Q: What does harmonic transition-state theory on r²SCAN+rVV10//rev-vdW-DF2 give for the reaction Mo(PhEt)2* → Mo(PhEt)* + PhEt* on Mo(321) precovered with 9.0 NH per nm² (1.67 nm² cell, PhEt: ethylbenzene) (remark: the same calculation in rev-vdW-DF2 missed its lab check on clean surfaces' barriers; the saddle has no imaginary mode on a rigid slab; the layer rearranges into a higher form than its reference, and a lower one may exist; the search may have missed a lower arrangement of the layer; getting through the layer probably has a higher barrier; may be too fast, as any rise to the separated fragments isn't counted)?
A: The log10 of the forward rate constant in s⁻¹ at 200 °C is 13.0, the log10 of the forward rate constant in s⁻¹ at 300 °C is 13.1, the log10 of the forward rate constant in s⁻¹ at 400 °C is 13.1 and the log10 of the reactive sticking coefficient at 300 °C, neglecting site blocking by the layer is 0.0.

Task: estimate the r²SCAN+rVV10 result for the m-HfO$_{2}$($\bar{1}$11)-supported Ti_3 cluster (bare support) (remark: this method missed its lab check; reactions weren't searched for, so a lower one may exist).
Answer: energy of the surface-bond-breaking configuration relative to the lowest-energy intact configuration 0.07 eV

Q: What does RPBE on r²SCAN geometries give for Mo$_{\mathrm{i}}$ in zirconium(IV) carbide (ZrC) (space group Fm$\bar{3}$m, no. 225) (remark: not checked against measurements)?
A: The E$_{sol}$(Mo) vs. bulk Mo is 8.21 eV.

Task: estimate the r2SCAN meta-GGA result for an O atom (bonded to 2 In and 2 Zn; 3.69 Å from the defect) at an O vacancy with one H 4.3 Å away (charge +1; as H on metal; the missing O was bonded to 2 In and 1 Ga; the metals nearest to the vacant site are Ga at 1.9 Å, In at 2.4 Å, In at 2.9 Å, Zn at 3.3 Å and Zn at 4.0 Å) in low-density amorphous InGaZnO$_{4}$ (4.75 g/cm³) (remark: such values missed their lab check; a learned potential made the glass).
Answer: ¹⁷O C_Q -2.62 MHz and quadrupole asymmetry parameter η 0.82

Task: estimate the r²SCAN with half a core hole result for an O atom (neighbours Ga at 1.92 Å (which has 4 O), Ga at 1.93 Å (4 O), Zn at 2.22 Å (4 O), Zn at 2.25 Å (4 O); 1.72 Å from the defect) at an O vacancy (charge +2; the missing O was bonded to 2 Ga and 1 Zn; nearest metals Ga at 2.0 Å, Zn at 2.1 Å, Zn at 2.7 Å, Ga at 3.2 Å and Ga at 3.2 Å) in amorphous mixed oxide of indium, gallium and zinc in the atomic proportions 2:3:1 (broadening of 1 eV, energy axis shifted so the ZnO peak matches experiment) (remark: such values missed their lab check; a learned potential made the glass; includes a lasting rearrangement of the glass).
Answer: O K-edge XANES onset energy at σ = 0.25 Mb 532.50 eV, centroid energy of the O K-edge absorption spectrum between 528 and 548 eV 538.46 eV, O K-edge XAS peak position (1st of 2 peaks) 534.8 eV and absorption peak position E$_{peak}$ at the O K edge (peak 2 of 2) 536.5 eV

Q: What does r²SCAN+rVV10 give for Hf$_{0.5}$Zr$_{0.5}$O$_{2}$ in the antipolar Pbca structure, dual-substituted on the cation sublattice with 6.25% La and 6.25% Ta (polar-phase (001) in-plane lattice, ε$_{∥}$ = 0%, this phase in its lowest-energy epitaxial orientation, single quasirandom Hf$_{14}$Zr$_{14}$La$_{2}$Ta$_{2}$O$_{64}$ supercell)?
A: The average effective coordination number of La is 6.9, the mean bond length around La is 2.373 Å, the average effective coordination number of Hf is 6.8, the mean bond length around Hf is 2.137 Å, the average effective coordination number of Zr is 6.8 and the mean bond length around Zr is 2.150 Å.

Q: What does r²SCAN+rVV10 on rescaled r²SCAN geometries give for the V_Si–O complex in nickel monosilicide (NiSi) (space group Pnma, no. 62) (relative to the vacancy-free host, O adjacent to 1 Si and 3 Ni, H$_{2}$O as O source and H$_{2}$ as by-product, pure Si as reservoir for the removed Si) (remark: not checked against measurements)?
A: The dissolution energy neglecting zero-point vibrations is 3.11 eV and the heat of solution with the ZPE correction calculated in r2SCAN is 2.89 eV.

Q: What does PBEsol ΔSCF on r²SCAN+rVV10 geometries give for a surface O atom (bonded to H and 2 Al, and to W of the adsorbate; 0.1 Å above the adsorbate-free surface's top heavy atom) beside the adsorbed product of the step O-H* + O-WCl4* → (O)2WCl3* + HCl (earlier: WCl5 binds at O-H and loses Cl as HCl) on hydroxylated α-Al2O3(0001), with 15.3 bridging OH per nm² (coverage 0.73 per nm²) (remark: its lab check passed, but had no case like this; the product may have lower forms)?
A: The E$_{B}$(O 1s) (adsorbate-free surface E$_{vac}$ = 0, calibrated to one experimental line) is 536.51 eV and the ΔBE(O 1s) vs. the substrate peak is 2.17 eV.

Q: What does DFT (PBEsol) give for the band of the Ru-C stretch of CH bonded to two C and Ru (mixed with the skeletal bend at CH bonded to two C and Ru; one mode per cell) at the reacting site after the step Ru(chd)(CO)3 → Ru(chd)(CO)2* + CO (chd = 1,3-cyclohexadiene) on (101)-oriented alpha-cristobalite SiO$_{2}$ with 4.9 Q3 Si-OH surface sites per nm² (simulation cell of 1.6 nm²) (remark: such values missed their lab check in r2SCAN+rVV10; the product may have lower forms; less sure, as it couples to atoms that were held)?
A: The harmonic vibrational wavenumber ν̃ is 428 cm⁻¹.

Task: estimate the r²SCAN molecular dynamics result for the recoil ejection of Cu from the surface of F/Cu(111) at a coverage of 9.1 atoms/nm² (outward kick perpendicular to the surface on the Cu atom (9 Cu-Cu plus 2 Cu-F surface bonds, 1.33 Å below the top atom), 0.66 nm² supercell at 0 K, one trajectory after 5.908 eV recoil) (remark: may be off, as the trajectory didn't conserve energy well).
Answer: potential energy gained by the system at time 112.27 fs 3.92 eV, potential energy gained by the system at time 135.15 fs 4.60 eV and potential energy gained by the system at time 167.84 fs 4.97 eV

Q: What does ωB97M-V/C-PCM//B3LYP-D4 give for the silicon nitride wet-etch step in which water, aided by H$_{3}$PO$_{4}$, cleaves the Si–N bond of SiF$_{2}$-NH in the ring cluster model SiF$_{2}$NH(SiH$_{2}$NH) in aqueous solution (3 additional explicit water molecules, 1 M etchant, associative mechanism) (remark: this method missed its lab check; in ωB97M-V/SMD it lies below a neighboring minimum, so is no barrier from that side)?
A: The ΔG(TS4) vs. separated reactants (H transfer, 25 °C) is -30.5 kJ mol⁻¹.

Task: estimate the HSE06 on r²SCAN geometries result for Ni_Ga at the P core of the 90° Shockley partial dislocation in gallium monophosphide (GaP) (space group F$\bar{4}$3m, no. 216) (Burgers vector 1/6⟨112⟩, line along ⟨110⟩, glide plane (111), core structure: glide set, with the double-period reconstruction, one defect per 15.4 Å of line) (remark: the same calculation in r2SCAN missed its lab check in Si; includes the potential of a charged line, which depends on the cell).
Answer: binding energy to the dislocation (positive = attractive) at a Fermi level 0.52 eV above the VBM 0.77 eV and binding energy to the dislocation (positive = attractive) at a Fermi level 1.48 eV above the VBM 1.42 eV

Task: estimate the harmonic transition-state theory on optB88-vdW//rev-vdW-DF2 result for Al(CH$_{3}$CH(CH$_{2}$)CH$_{3}$)Cl$_{2}$* → Al(CH$_{3}$CH(CH$_{2}$)CH$_{3}$)Cl* + Cl* on the Al-terminated Ni$_{2}$Al$_{3}$(10$\bar{1}$1) surface (remark: the same calculation in rev-vdW-DF2 missed its lab check on barriers).
Answer: log10 of the forward rate constant in s⁻¹ at 200 °C 9.0, log10 of the forward rate constant in s⁻¹ at 300 °C 9.7, log10 of the forward rate constant in s⁻¹ at 400 °C 10.2, log10 of the reverse rate coefficient in s⁻¹ per surface site at 300 °C, for unit coverages of the reacting species 11.0 and log10 of the reactive sticking coefficient at 300 °C 0.0

Q: What does r²SCAN ΔSCF on HSE06 geometries give for an N atom (bonded to 3 Si at 1.76 to 1.77 Å; 3.4 Å from the defect's centre; 0.7 Å into the amorphous Si3N4 from the interface) at an N vacancy (charge 0; spin moment 1 μB; 1.2 Å into the amorphous Si3N4 from the interface) in a stack of (111)Si/Si$_{3}$N$_{4}$ structure (remark: atoms' shifts narrowly missed their lab check; one small model of the interface; the mean of any spin-split line)?
A: The N 1s chemical shift relative to the same atom in the absence of the defect is -0.22 eV.

Q: What does r2SCAN meta-GGA give for interstitial rhenium diffusion in divanadium nitride (V$_{2}$N) (space group P$\bar{3}$1m, no. 162)?
A: The Q$_{Bader}$(Re), lowest-energy state is -1.49 e, the local magnetic moment on Re in the most stable configuration is 0 μ_B, the defect-induced volume change upon relaxation, lowest-energy state is 19.5 Å³ and the minimum Re-V distance in the ground state is 2.15 Å.

Task: estimate the harmonic transition-state theory on RPBE//rev-vdW-DF2 result for CH$_{3}$CH(CH$_{3}$)OH* dissociation to CH$_{3}$C(CH$_{3}$)OH* + H* on CH$_{2}$CHCHCH$_{2}$/Ru(0001) with 2.0 CH$_{2}$CHCHCH$_{2}$ species/nm² (A = 1.02 nm²) (remark: any barrier to entering the layer is left out; may be too fast, as any rise to the separated fragments isn't counted).
Answer: log10 of the reactive sticking coefficient at 300 °C, neglecting site blocking by the layer -17.8